When the (010) surface of AlTaO4 [Pbcn] (16.9 Å film) is calculated with HSE06@PBE, the EA is 3.12 eV.
When a sheet of BiSbTe$_3$ [Cm] (2 layers) is calculated with DFT (LDA), the EA is 4.63 eV.
When Cd$_3$ZnSe$_2$Te$_2$ (010) [Cm] (6.6 Å film) is calculated with rSCAN, the EA is 3.92 eV.
When the (0001) facet of Li-Bi compound Li$_3$Bi [P6$_3$/mmc] (17.0 Å film) is calculated with r²SCAN+D3(BJ), the EA is 2.14 eV.
We ran DFT (PBEsol) on a sheet of Sn$_3$SeS$_2$O$_3$ (remark: doubtful) and found that its EA is 4.60 eV.
We ran HSE06+D3(BJ) on CuPt-ordered InGaSb$_2$ (11$\bar{2}$0) (6.7 Å film) and found that its EA is 4.41 eV.
We ran r²SCAN+rVV10 on the (010) facet of zirconium titanium oxide ZrTi$_3$O$_8$ [Cmmm] (10.0 Å film) and found that its EA is 5.47 eV.
When BN (cubic, F-43m) is measured, the electron affinity is -0.3 eV. When a sheet of BN [Fmm2] (4 layers) is calculated with rev-vdW-DF2, the EA is 2.22 eV.
We ran DFT (PBEsol) on BaPCl (010) [Cc] (4.7 Å film) and found that its EA is 2.58 eV.
We ran DFT (PBEsol) on Ga$_2$AlPAs$_2$ (11$\bar{2}$0) [P3m1] (8.0 Å film) and found that its EA is 4.21 eV.
We ran PW91 on gamma-LiBO$_2$ (110) (7.4 Å film) and found that its EA is 1.13 eV.
When the (110) surface of GaSb (F-43m) is measured, the electron affinity is 4.06 eV (single crystal, (110) face, photoelectric threshold minus gap). When zinc-blende GaSb (110) [F$\bar{4}$3m] (4.4 Å film) is calculated with DFT (PBE), the EA is 3.91 eV.
When epsilon-Bi$_2$O$_3$ (001) [Pccn] (11.2 Å film) is calculated with DFT (PBEsol), the EA is 3.93 eV.
As measured, AlN (wurtzite, P63mc) has an electron affinity of 1.9 eV (298 K). We ran DFT (r2SCAN) on wurtzite AlN (10$\bar{1}$0) [P6$_3$mc] (5.4 Å film) and found that its EA is 2.85 eV.
Measurements on SnO2 (P42/mnm) find an electron affinity of 4.8 eV. When the (0001) facet of tin oxide SnO$_2$ [P3$_2$21] (12.8 Å film) is calculated with DFT (r2SCAN), the EA is 5.83 eV.
When a sheet of GeSi$_3$H (with F for the outermost H) is calculated with DFT (PBE), the EA is 6.40 eV.
When the (010) surface of Pb2ZrTiO6 [Amm2] (8.0 Å film) is calculated with DFT (PBE), the EA is 2.56 eV.
When cinnabar-type HgSe (10$\bar{1}$0) (9.8 Å film) is calculated with DFT (r2SCAN), the EA is 4.56 eV.
We ran DFT (PBE) on Sb$_2$SeTe$_2$ (010) [Cm] (4.2 Å film) and found that its EA is 3.51 eV.
When the (11-20) surface of YNbN2S [P-6m2] (3.6 Å film) is calculated with DFT (PBEsol), the EA is 4.75 eV.
When a sheet of AlOCl [Pmmn] (3 layers) is calculated with PBE+D3(BJ), the EA is 2.11 eV.
When a sheet of GeBiSbSe4 [R3m] (1 layer) is calculated with rev-vdW-DF2 (remark: doubtful), the EA is 5.83 eV.
In experiments on PbS (Fm-3m), the electron affinity is 4.6 eV (300 K). We ran SCAN on the (110) facet of galena (PbS) [Fm$\bar{3}$m] (8.5 Å film) and found that its EA is 3.28 eV.
When the (010) surface of Ga3PAsSb [Cm] (8.1 Å film) is calculated with DFT (PBEsol), the EA is 4.08 eV.